We ran r2SCAN on Hf substituting for Ca in BaCaPt2Ga2 in P-3m1 (1 in 4) and found that its cell length a is 4.455 Å, its c-axis length is 7.982 Å, its mean dopant-site bond length (CN = 12) is 2.942 Å and its ΔV_atom/V_atom is -2.628 %.
We ran HISS on Ba2TiS3Se in Immm and found that its theoretical largest Eg near the Fermi energy is 0.747 eV and its theoretical electronic gap between occupied and empty levels is 0.747 eV.
We ran PBEsol on tetragonal NiPd₃Si₄ in I4mm and found that its volume is 13.4 Å^3/atom.
We ran PBEsol on tetragonal TiVSn in I4/mmm and found that its bulk modulus K is 131 GPa.
We ran PBEsol on the point defect P_Ga[0] (site 4 of 4) in monoclinic Ga₄Al₂N₅P in Cm (36-atom supercell, referenced to the pure elements) and found that its energy of formation is 3.28 eV.
When P substituting for C in Ta2CN in P-6m2 (1 in 8) is calculated with HSEsol, the density of electronic states g(E) within roughly 0.4 eV on either side of the Fermi level is 0.386 states/eV per atom.
We ran HISS on orthorhombic VZnPt₇ in Imm2 and found that its theoretical band gap Eg is 0.00 eV.
When tetragonal MgZr₂In in I4/mmm is calculated with PET-OMat-S (machine-learned potential), the enthalpy of formation is -0.18 eV atom⁻¹.